First-principles data

At the rev-vdW-DF2//r2SCAN+rVV10 level, NiCp2 adsorbed on fluorinated monoclinic HfO2(-111), with 18.3 F per nm² (coverage 0.76 per nm², intact) (remark: not checked against measurements; the surface is metastable, as it has a lower form; a bond of the surface opens) shows an adsorption energy, defined as E(adsorbate/surface) − E(surface) − E(free adsorbate) of -0.55 eV.
At the DFT-HSE06 level, tetragonal HfO2:Ce (P42/nmc, Ce at 6.25% of cations) (zero pressure, one Hf30Ce2O64 SQS) (remark: not checked against measurements) shows a calculated E_gap (counting any defect levels) of 4.38 eV.
At the rev-vdW-DF2//r2SCAN+rVV10 level, the removal of one surface atom as Cu(g) on clean Cu(100) surface after uptake of 1.0 Br atoms/nm² (surface unit cell of 1.01 nm²) (remark: not checked against measurements; an upper bound) shows a minimum removal energy over the sites sampled, any ligands coming from the surface of 3.96 eV.
According to ωB97M-V/SMD//B3LYP-D4, the aqueous cleavage of the Ge-Si bond of Ge(SiH3)(OH)2-SiH3 (a cluster model of SiGe) by F⁻ (6 further explicit waters, etchant at 1 mol/L, an alternative to the lowest path found, associative path) (remark: this method missed its lab check; rough, as a constrained structure stands in for a saddle; ωB97M-V's barriers for Ge and SiGe are far above those from measured etch rates) has an activation free energy at 25 °C (largest rise from the reactants or any earlier minimum) of 121.7 kJ/mol.